Simulation summary

| Compound | Symmetry | System | Theory | Remark | Result |
|---|---|---|---|---|---|
| a-SiO2 with 1.4 free OH/nm² | - | ligand transfer O* + WOF4 → O-WOF3* + F*, which hands F to a top Si atom (originally bonded to 4 O), surface unit cell of 1.45 nm² | r2SCAN+rVV10 | one patch of a glass that a learned potential made; the site is in a strained three-membered ring; the surface is metastable, as it has a lower form | zero-point energy contribution to the activation energy from the adsorbed state -0.04 eV; zero-point vibrational energy correction to the TS energy, with separated reactants as the zero of energy 0.01 eV; zero-point correction to the adsorption energy before reaction 0.05 eV; zero-point vibrational energy correction to the reaction energy, separated reactants to product 0.05 eV |
| adsorbed Si3H8 on Si-terminated Mo3Si(110) carrying 7.4 pre-adsorbed Br per nm² | - | 1.35 nm² surface supercell | optB88-vdW//rev-vdW-DF2 | the same calculation in rev-vdW-DF2 missed its lab check on clean surfaces; it may split as it lands | adsorption energy (negative values indicate binding) -0.53 eV |
| Ge–Si bond cleavage in GeH(SiH3)(OH)-SiH3 (a cluster model of SiGe) by HF together with H3O⁺ in aqueous solution | - | 3 additional explicit water molecules, 1 M preassociated etchant, direct pathway without adduct formation | r2SCAN-D4/SMD//B3LYP-D4 | this method missed its lab check; the change with temperature is unreliable; ωB97M-V's barriers for Ge and SiGe are far above those from measured etch rates | log10 of the Eyring rate constant per bond (s⁻¹) at 80 °C and 1 M preassociated etchant -11.1 |
| vapor-phase ligand metathesis of AlH2F with SiH4 giving AlH3 and SiH3F | - | - | transition-state theory with Eckart tunneling on PW6B95-D3(BJ)//ωB97X-D3(BJ) | not checked against measurements | log10 k at 100 °C (high-pressure limit, k in cm³ molecule⁻¹ s⁻¹) -19.8; log10 k at 200 °C (high-pressure limit, k in cm³ molecule⁻¹ s⁻¹) -18.3; log10 k at 300 °C (high-pressure limit, k in cm³ molecule⁻¹ s⁻¹) -17.2; log10 k at 400 °C (high-pressure limit, k in cm³ molecule⁻¹ s⁻¹) -16.5 |
| amorphous In-Ga-Zn oxide (In:Ga:Zn = 10:1:1) | - | O atom (bonded to 1 In, 1 Ga and 1 Zn at 1.82 to 2.07 Å), defect-free, quenched sample 7 | LAK on r2SCAN geometries | such values missed their lab check; a learned potential made the glass | oxygen-17 quadrupolar coupling C_Q 4.12 MHz |
| CoCp2 adsorbed on fluorinated rutile TiO2(110), with 5.2 terminal F and 5.2 bridging F per nm² | - | associative (non-dissociative) adsorption at 0.87 nm⁻² | r2SCAN+rVV10 | a self-trapped state could be lower; the gap nearly closes, so it's sensitive to the cell and method; the surface is metastable, as it has a lower form | net QTAIM charge of the adsorbate 0.98 e; vacuum level shift ΔE_vac due to adsorption -3.52 eV; unsigned net spin moment of the adsorbate by Hirshfeld population analysis 0.00 μB |
| *Ni(CH2CHCH2)2 decomposition to *Ni(CH2CHCH2) + *CH2CHCH2 over the Si-terminated (111) facet of NiSi2 already covered by 7.8 H adatoms per nm² | - | 1.15 nm² surface supercell | r2SCAN+rVV10//rev-vdW-DF2 | the same calculation in rev-vdW-DF2 missed its lab check on clean surfaces' barriers | E_a,app (from the gas-phase reactant) -1.23 eV; change in transition-state energy from the clean surface, with both energies relative to the gas 1.80 eV |
| H atom transfer from adsorbed AlH(CH3)2Cl to the Al-terminated NiAl(100) surface, leaving Al(CH3)2Cl* | - | - | harmonic transition-state theory on optB88-vdW//rev-vdW-DF2 | the same calculation in rev-vdW-DF2 missed its lab check on barriers; a bond is so stretched that an adsorbate may be little more than its pieces | log10 of the rate constant of the forward reaction in s⁻¹ at 200 °C 5.7; log10 of the rate constant of the forward reaction in s⁻¹ at 300 °C 7.0; log10 of the rate constant of the forward reaction in s⁻¹ at 400 °C 7.9 |
| amorphous Si3N4 terminated with 4.3 F atoms and 4.3 NH groups per nm² | - | etch step (*N)2(*NH)SiF + COF2(g) → (*N)2SiF2 + *NH(COF) (COF2 breaking the Si-N back bond (to *NH)), 1.16 nm² slab cell, reaction at the Si with starting bonds of 1.59 Å to F and 1.69, 1.80 and 1.84 Å to N, of which the 1.69 Å one is cleaved | HSE06-D3(BJ)//r2SCAN+rVV10 | not checked against measurements; one patch of a glass that a learned potential made; one site of one small amorphous model; the surface is metastable, as it has a lower form | adsorption energy of the pre-reaction complex (negative if exothermic) -0.36 eV |
| diamond-cubic Ge | Fd-3m | boron–fluorine complex (B_{Ge}–F_{i}), at the measured lattice, charge 0, Cs symmetry, local vibrational mode: the highest of 4, mainly a stretch of F-B | RPBE | - | ω_harm (64-site cell, 1 k-point) 718 cm^-1 |
| H-covered rutile SnO2(110) at 9.3 H/nm², starting from the bare surface | - | surface unit cell of 1.29 nm² | r2SCAN+rVV10 | a rebuilt layer, which a real surface needn't reach; sensitive to the slab's thickness | mean net atomic charge (Bader) of added H with 1 O neighbors 0.60 e; mean H-O bond length for added H bonded to 1 O 0.974 Å |
| sinoite (Si2N2O) | - | boron–oxygen complex (B_{Si}–O_{N}), charge -1, spin 1/2, about C1 symmetry, nucleus: O with 2 Si at 1.60 to 1.64 Å, 2.92 Å from the atom with the most spin | hybrid DFT (HSE06) | this charge is never the stable one | spin-up minus spin-down p occupation in the atom's PAW sphere 0.036 electrons |
| P-4m2 Si3Ge with 7.5×10²⁰ Be atoms/cm³ occupying 6.25% of the Ge positions | - | ordered alloy phase, periodic dopants in the neutral charge state, undoped r2SCAN lattice vectors, spin-orbit effects omitted | TASK on r2SCAN geometries | not checked against measurements | energy of the conduction valley at 0.33 of the way from Γ to Z relative to the band edge in the undoped host 0.254 eV; change on doping of the conduction-band valley energy at 0.33 from Γ to Z relative to E_C -0.029 eV |
| initially bare InP(110), after adsorbing 2.7 Cl per nm² | - | removal of one surface atom as InCl3(g), 1.47 nm² cell | RPBE//r2SCAN+rVV10 | not checked against measurements; a rebuilt layer, which a real surface needn't reach; an upper bound | E_removal (easiest site found, any ligands from the surface) 3.32 eV |
| rutile GeO2 | P42/mnm | vanadium-for-germanium substitution, total magnetization (μB): 0 for q = +1, 1 for q = 0 | HISS | such values missed their lab check | vertical PL energy, conduction band electron captured by the defect at q = +1 2.89 eV; vertical optical ionization energy, hole to the valence band, initial charge state +1 2.15 eV |
| H-covered Si(111) | - | reaction GeCl2(g) + H* → GeHCl2* (insertion in a surface bond) at a surface Si atom, 1.15 nm² cell | HSE06-D3(BJ)//r2SCAN+rVV10 | not checked against measurements | precursor-state adsorption energy before reaction (negative = bound) -0.59 eV; reaction energy from separated reactants to product -1.16 eV |
| MgO | Fm-3m | Na on Mg's site next to interstitial H, charge 0, Cs symmetry, local vibrational mode: the 2nd highest of 3, a bend or wag of H across its bond to O | RPBE at r2SCAN's lattice | - | harmonic frequency 1186 cm^-1 |
| bixbyite-structure In2O3(111) fluorinated to 3.4 F per nm² | - | reaction In(tfac)2* + F* + Htfac(g) → In(tfac)3* + HF(g) (tfac = trifluoroacetylacetonate) at a top In atom (originally bonded to 3 O and 3 F), surface unit cell of 1.78 nm² | ωB97M-V//r2SCAN+rVV10 | not checked against measurements; a state may be metastable | ΔE of ligand uptake 1.57 eV |
| sublimation 1/4 Cu4(C6H6F9O3P)4(O2CCF3)4(s) → CuC8F12H6O5P(g) (C6H6F9O3P has SMILES FC(F)(F)COP(OCC(F)(F)F)OCC(F)(F)F) | - | C2/c molecular crystal, primitive cell of 2 formula units, disorder represented by an ordered model | r2SCAN+rVV10//rev-vdW-DF2 | the same calculation in rev-vdW-DF2 missed its lab check on differences between like compounds | static-lattice sublimation energy 192.1 kJ/mol; subl. enthalpy (298 K, ΔE_static − 2RT approximation) 187.1 kJ/mol |
| an O vacancy near the interface of Al2O3 on In-terminated InP(001) | - | 0.7 Å into the amorphous Al2O3 from interface 2, the lower cation-terminated (001) face of InP against Al2O3, at a site bonded to 2 Al + 1 In | hybrid DFT (HSE06) | one site in one model | total spin magnetisation in charge state +2 0.00 μB; shortest distance between neighbouring atoms across the vacancy, Al-In, charge state +2 3.46 Å |
| wurtzite ZnO | P63mc | copper–sulfur complex (Cu_{Zn}–S_{O}), charge 0, spin 1/2, about Cs symmetry, nucleus: Cu with 3 O at 1.91 to 2.12 Å and 1 S at 2.22 Å, part of the defect and with the most spin | DD-PBE0 on HSE06 geometries | - | net unpaired spin inside the atomic Voronoi polyhedron 0.691 electrons |
| (2×1)-reconstructed Si0.5Ge0.5(100) with each dimer atom capped by a single Cl | - | O atom (in O3Ru; bonded to Ru) of reacted RuO4 (split into O2Ru (on Ge and Si), O (on Ge and Si) and O (on Si)), adsorbed at an areal density of 0.82/nm² | r2SCAN ΔSCF on r2SCAN+rVV10 geometries | not checked against measurements; one random arrangement of the alloy; other products may be lower; less sure, as electrons probably drifted into a level that the hole pulls down | O 1s BE shift (reference: O attached to Ru in RuO4 vapor) -3.20 eV; electronic relaxation part of the oxygen 1s XPS shift, referenced to O attached to Ru in RuO4 vapour -2.80 eV |
| cubic InAl3As4 | P-43m | silicon interstitial defect (Si_{i}), ordered phase of the alloy | DD-RSH-CAM | a lower state may be missing; this method missed its lab check | transition level ε(+2/0) measured from the VBM 1.09 eV; transition level ε(+2/0) measured down from the CBM 1.17 eV |
| wz-CdSe (P6_3mc) with In substituting on 6.25% of the Cd sites, 1.1×10²¹ cm⁻³ | - | periodically repeated neutral impurity, at the pure host's r2SCAN+rVV10 lattice constants, SOC not included | HSE06 on r2SCAN geometries | this method missed its lab check | calculated electron-induced band gap change in the pristine host (jellium model, equal carrier density) -0.128 eV; blue shift of the absorption edge of the undoped host at the same electron concentration in jellium 1.534 eV; optical mass of the pristine host at the same free-electron density with compensating jellium 0.433 m₀; unscreened plasma energy ħω_p of the undoped host at the same electron density in jellium 1.87 eV |